Computed values

We ran DFT (PBEsol) on Pt3NiAl5 (space group P3m1) (remark: without LO-TO splitting) and found that its highest zone-center phonon is 310 cm-1.
We ran HSE06 hybrid DFT on Cu_Zn in ZnAl2Se3Te (space group P1, No. 1) (site fraction 1/5) and found that its substitution energy is 1.65 eV.
We ran HSE06 hybrid DFT on Sc2ZrN2(11-20) (space group R-3m, No. 166) (9.6-Å-thick slab) and found that its work function is 3.00 eV.
We ran r2SCAN meta-GGA on a neutral Rh-on-In antisite in Ir3RhIn4 (space group I4/mmm) (32-atom cell) and found that its density of states within about 0.4 eV of the Fermi level is 0.515 states/eV per atom.
When Ir2NiCu2Al5 (space group Amm2, No. 38) is calculated with HISS, the calculated band gap is 0.00 eV.
We ran r2SCAN meta-GGA on RbCrSe2 (space group P-3m1, No. 164) and found that its electron effective mass is 0.47 m_e.
When a two-dimensional crystal of ordered Ga0.5Al0.5Se is calculated with r2SCAN meta-GGA, the lattice constant a is 3.760 Å and the height between the outermost atoms is 4.791 Å.
When Ta_Li^{0} in Li3BaTa4O12 (space group Im-3, No. 204) (40-atom supercell) is calculated with r2SCAN meta-GGA, the mean outward shift of the defect site's first shell of neighbours is -0.206 Å and the largest shift of a host atom is 0.208 Å.